Computed values

We ran HSE06 on Cd$_3$Ga$_2$InP$_3$Se$_3$ (Cm) and found that its volume is 25.1 Å³ per atom.
When CaNNi (P4$_2$/mmc) is calculated with PBEsol (remark: doubtful: two programs disagree under PBEsol), the Drude plasma energy (along c) is 0.934 eV and the resistivity times mean free path, ρλ (along c) is 255.3 10⁻¹⁶ Ω m².
When AgIn$_3$Sb$_2$Te$_2$ (P-4m2) (under biaxial strain of +2% in the (001) plane) is calculated with optB88-vdW, the calculated band gap is 0.00 eV.
When CdIn$_3$Mg$_2$Sc$_6$ (C2/m) (under biaxial strain of +2.4% in the (100) plane) is calculated with PBEsol, the volume is 22.0 Å³ per atom.
We ran PBEsol on Ge$_2$LaSiZn (I4mm) and found that its volume is 19.6 Å³ per atom.
We ran PET-OMat-S (machine-learned potential) on Ru$_2$Si$_4$TiV (P4/mmm) and found that its volume is 13.3 Å³ per atom.
When BaGaKO$_3$ (C2/m) is calculated with SevenNet-0 (machine-learned potential), the volume is 20.2 Å³ per atom.
When MgPt$_2$ScY (I-4m2) is calculated with HSE06, the lowest optical phonon at the zone centre (negative if imaginary) is 62.14 cm⁻¹.
When NbS$_2$Se$_2$W (R3m) is calculated with LDA, the calculated band gap is 0.00 eV.
We ran LDA on S$_2$Se$_4$Ta$_2$W (Cm) and found that its density of states within about 0.2 eV of the Fermi level is 0.235 states/eV per atom.
When AlAs$_2$Ga$_2$InSb$_2$ (Cm) (-2% uniaxial strain parallel to [001]) is calculated with HSE06, the lowest optical phonon at the zone centre (negative if imaginary) is 50.16 cm⁻¹.
We ran HSE03 on Ta2RuAlN2 (P4/nmm) and found that its calculated band gap is 0.00 eV.
We ran PBEsol on BiCu$_2$In (Pmmn) and found that its lowest optical phonon at the zone centre (negative if imaginary) is 37.29 cm⁻¹.
We ran rVV10 on Br$_2$H$_5$N (Imm2) and found that its bulk modulus is 15 GPa.
When C49 Ge$_2$Hf (under biaxial strain of +0.75% in the (001) plane) is calculated with r2SCAN+D3(BJ)-ATM, the density of states within about 0.2 eV of the Fermi level is 0.272 states/eV per atom, the energy relative to the unstrained cell is 1.329 meV/atom and the mean in-plane stress, positive in tension is 1.585 GPa.
When F$_2$LaS$_2$Sb (Pmn2$_1$) (under biaxial strain of +0.75% in the (001) plane) is calculated with PBEsol, the calculated smallest direct gap is 1.763 eV.
We ran PBEsol on P$_3$SbSiSnZn$_2$ (P1) and found that its lowest optical phonon at the zone centre (negative if imaginary) is 72.33 cm⁻¹.
We ran PBEsol on O$_4$WZr (Cmmm) and found that its volume is 12.0 Å³ per atom.
We ran r2SCAN on RbCsSc2Se4 (P-6m2) (on the lattice of RbCsSc2S4) and found that its lowest optical phonon at the zone centre (negative if imaginary) is 53.80 cm⁻¹, its mean electronic relative permittivity is 6.256, its long-wavelength refractive index (mean over directions) is 2.501 and its birefringence (extraordinary less ordinary index) is -0.304.
When AlHg$_2$ (Cmmm) is calculated with HSE06, the energy of formation is 0.17 eV per atom.
We ran r2SCAN on BeHg$_2$STe$_2$ (P3m1) and found that its energy of formation is -0.15 eV per atom.
When AlIn$_2$Mg (I-4m2) (under biaxial strain of -1.5% in the (001) plane) is calculated with PBEsol, the lowest optical phonon at the zone centre (negative if imaginary) is 81.60 cm⁻¹.
We ran BEEF-vdW on GeNi$_5$ (C2/m) and found that its volume is 11.4 Å³ per atom.
When AsGaInSb (R3m) is calculated with r2SCAN (remark: without LO-TO splitting), the top optical phonon is 247 cm⁻¹.